First-principles data

According to r²SCAN+rVV10, the band of the skeletal bend at CH bonded to two C and Ru (mixed with the antisymmetric Ru-C stretch of CH bonded to two C and Ru; 2 modes per cell) at the reacting site after the step Si-H* + RuCp2 → Si-Ru(C5H5)* + CpH on (2×1)-reconstructed Si(100) surface with each dimer atom capped by a single H (cell covering 1.2 square nanometres) (remark: not checked against measurements; this method's intensities are noisy on Si and Ge, and weak ones by twofold or more; the product may have lower forms) has an infrared intensity (per cell, field normal to the surface) of 0.8 km/mol.
According to r2SCAN, hexagonal Si3N4 in P6_3/m, hexagonal (beta-Si3N4 lattice, stretched by the same strain along two orthogonal axes in (0001), thickness free to change) has a strain normal to the plane (at 12% biaxial strain) of -2.3 %, a strain normal to the plane (at 12.8% biaxial strain) of -2.4 %, a strain normal to the plane (at 14% biaxial strain) of -2.4 % and a strain normal to the plane (at 16% biaxial strain) of -2.1 %.
According to PBEsol + Landauer transport, the asymmetric 43.2° grain boundary (5 -8 4)/(-10 -2 1) (Σ35) in CsCl-type RuAl (remark: the same calculation in r2SCAN missed its lab check on pure metals' clean boundaries; a form of nearly equal energy has another resistance) has a specific resistance of 1.41 fΩ m², a mean electron reflection probability (incident from the (5 -8 4) grain) of 66.3 %, a mean electron reflection probability (incident from the (-10 -2 1) grain) of 64.2 % and a Landauer conductance per area of 0.4622 ×10¹⁵ S/m².
According to harmonic transition-state theory on RPBE//rev-vdW-DF2, *MoO2I2 → *MoOI2 + *O over Mo(111) (remark: a bond is so stretched that an adsorbate may be little more than its pieces; it probably has a faster way to split) has a log10 of the forward rate constant in s⁻¹ (200 °C) of 7.8, a log10 of the forward rate constant in s⁻¹ (300 °C) of 8.7 and a log10 of the forward rate constant in s⁻¹ (400 °C) of 9.4.
According to r²SCAN+rVV10, the reaction N-H* + RuO4 → N* and (RuO4·H)* on TiN(111) with NH adsorbed at full coverage in the would-be N positions of the next layer (cell footprint 0.93 nm²) has a Bader charge of the reacting N atom at the transition state of -1.53 e, a Bader charge of the reacting H atom at the transition state of 0.54 e and a Bader charge of the reacting O atom at the transition state of -0.94 e.
According to r²SCAN ΔSCF on r²SCAN+rVV10 geometries, an F atom (bonded to 3 Ru of the surface; one of 3 alike) of reacted SF6 (split into F3S (on Ru) and 3 × F (on Ru)) on Ru(0001) (clean surface) (surface concentration Γ = 0.99 nm⁻²) (remark: its lab check passed, but had no case like this; other products may be lower) has a core-level F 1s binding energy (from the Fermi level, calibrated to one measured line) of 683.14 eV.
According to ωB97M-V/SMD//B3LYP-D4 with no outer waters, aqueous [Hf(H2O)8]⁴⁺ (square antiprismatic, singlet) has a lowest Wiberg bond order from Hf to water of 0.41 and a highest Wiberg bond order from Hf to water of 0.44.
At the LDA level, polar orthorhombic (Pca21) HfO2 with Ti on 12.5% of the cation sites ((001) film at +2% biaxial strain, one quasi-random Hf28Ti4O64 cell, single domain, axis 1 the long one and 3 along the polarization as counted from fluorite) (remark: not checked against measurements) shows a piezoelectric constant e33 of -2.75 C/m², a piezoelectric constant e31 of -4.33 C/m², a piezoelectric constant e32 of -2.71 C/m², a piezoelectric constant e15 of -0.70 C/m² and a piezoelectric constant e24 of 0.45 C/m².
According to r²SCAN-D4//ωB97X-D3(BJ), the gas-phase dissociative electron attachment e⁻ + OPh → Ph⁻ + O (parent molecule: phenoxyl radical) (remark: not checked against measurements) has a thermochemical threshold energy at 0 K of 4.61 eV.
At the HSE06 on r²SCAN geometries level, an In atom (bonded to 5 O and 1 H; to 5 O without the defect; 2.14 Å from the defect) at an O vacancy holding one H (charge -1; as H on metal; the missing O was bonded to 1 In and 2 Zn; nearest metals Zn at 1.6 Å, Zn at 1.9 Å, In at 2.0 Å, Zn at 3.0 Å and Zn at 3.1 Å) in amorphous InGaZnO_x (In/Ga/Zn molar ratio 1/1/2) (remark: such values missed their lab check, which had only other elements; a learned potential made the glass; it may ionize in a larger cell; metals trap two of the electrons, and in HSE06 such forms are almost never as stable as charge +1; the sign means little, as η is near 1) shows a quadrupole coupling C_Q of ¹¹⁵In of 265 MHz.
According to a mean-field microkinetic model on optB88-vdW//rev-vdW-DF2 (worse than guessing on published processes), thermal ALD of NiAl on Al/Ni-terminated NiAl(110) from Ni(EtCp)2, then AlCl3, then H2 (doses: 10 Pa for 2 s then 100 Pa for 10 s then 100 Pa for 10 s, with 5 s purges) (remark: this model missed its lab check; growth from the precursor alone may be false; the model has no sink for the precursor's carbon, so any that stays limits growth; no growth of NiAl; that may be false, as this functional puts deposition too far uphill; not yet steady) has a net Al growth per cycle (200 °C) of 0.019 atoms/nm² and a net Ni growth per cycle (200 °C) of 0.049 atoms/nm².
According to r²SCAN+rVV10, Pca2₁ Hf0.5Zr0.5O2 with 6.25% Er on cation sites, compensated by vacancies on 1.56% of O sites (stress-free, Hf15Zr15Er2O63 SQS supercell, one configuration) has a volume per cation site of 33.83 Å³ and a mean polar displacement of the anions from their fluorite sites of 0.273 Å.